Simulation summary

DFT-r2SCAN gives In-doped CdTe (F-43m, 9.0×10²⁰ cm⁻³, 6.25% of Cd sites substituted) (neutral dopants in a periodic supercell, lattice constants fixed at the undoped r2SCAN+rVV10 values, without SOC) (remark: not checked against measurements; its carriers are neither clearly free nor bound) a mean energy of the majority-spin In s level in the conduction band (above the valence band edge) of 1.60 eV, a bottom of the majority-spin In s level in the conduction band (above the valence band edge) of 1.44 eV, a top of the majority-spin In s level in the conduction band (above the valence band edge) of 1.67 eV, a filling of the majority-spin In s level in the conduction band of 90 % and a share on In of the majority-spin In s level in the conduction band of 33 %.